First-principles data

HSE gives the Mg vacancy in tetragonal MgGeP2 (I-42d) a transition level above valence band (+4/+2) of 0.08 eV, a transition level below conduction band (+4/+2) of 2.03 eV, a transition level above valence band (+2/+1) of 0.64 eV, a transition level below conduction band (+2/+1) of 1.47 eV, a transition level above valence band (-1/-2) of 0.90 eV and a transition level below conduction band (-1/-2) of 1.21 eV.

DD-RSH-CAM predicts that Lu on Ca's site in CaLu2O4 (Pnma) has a transition level above valence band (+1/0) of 6.07 eV, a transition level below conduction band (+1/0) of 0.79 eV, a transition level above valence band (0/-1) of 6.30 eV and a transition level below conduction band (0/-1) of 0.55 eV.

PBE0 predicts that B substituting for Si complexed with Ti substituting for Si in β-Si3N4 has a transition level above valence band (0/-1) of 1.16 eV and a transition level above valence band (-1/-2) of 4.46 eV.

HSE gives La substituting for Hg in monoclinic ordered Hg0.5Cd0.5O (C2/m) (remark: The perfect crystal gains by a distortion that a defect or a carrier set off in the larger supercell, so it is probably unstable at 0 K, and these numbers are for the undistorted form) a transition level above valence band (+1/0) of 1.91 eV and a transition level below conduction band (+1/0) of 0.07 eV.

HSE gives a Sn-on-Zn antisite defect in cubic BaZn3Sn4O12 (Im-3) (remark: further charges may be stable) a transition level above valence band (+2/+1) of 2.93 eV, a transition level below conduction band (+2/+1) of 0.03 eV, a transition level above valence band (+1/0) of 2.95 eV and a transition level below conduction band (+1/0) of 0.00 eV.

r²SCAN predicts that B substituting for C complexed with B substituting for C in 4H-SiC (P63mc) (remark: B_C–B_C(+4) may not be converged; at or just beyond a band edge in HSE06) has a transition level above valence band (+4/+1) of -0.60 eV.

HSE gives I substituting for Te in α-As2Te3 (4i Wyckoff site with reduced coordinates (0.28, 0, 0.34)) a transition level above valence band (+1/-1) of 0.49 eV and a transition level below conduction band (+1/-1) of 0.25 eV.

HSE gives O substituting for Cl in orthorhombic RbCdCl3 (Pnma) (4c lattice site at (0.47, 0.25, 0.1) in reduced coordinates) a transition level above valence band (+1/0) of 1.38 eV, a transition level below conduction band (+1/0) of 3.74 eV, a transition level above valence band (0/-1) of 2.21 eV and a transition level below conduction band (0/-1) of 2.91 eV.

HSE predicts that interstitial H in Ag2CdO4 (I41/a) (remark: further charges may be stable) has a transition level above valence band (+1/0) of 1.67 eV and a transition level below conduction band (+1/0) of 0.48 eV.

HSE predicts that Li substituting for Mg in olivine-type Mg2SnS4 (4c lattice site at (0.23, 0.25, 0.5) in reduced coordinates) has a transition level above valence band (+1/-1) of 0.87 eV and a transition level below conduction band (+1/-1) of 2.37 eV.

HSE gives the Ga vacancy in tetragonal Ga2TeS2 (I41md) (remark: further charges may be stable) a transition level above valence band (+1/-1) of 0.79 eV, a transition level below conduction band (+1/-1) of 2.23 eV, a transition level above valence band (-1/-3) of 2.22 eV and a transition level below conduction band (-1/-3) of 0.79 eV.

r²SCAN+rVV10 with HSE06 band edges gives O substituting for Sb in rhombohedral CdAl4Sb4S (R3m) (at (0, 0, 0.95), Wyckoff 3a) a transition level above valence band (+1/-1) of 0.53 eV and a transition level below conduction band (+1/-1) of 0.82 eV.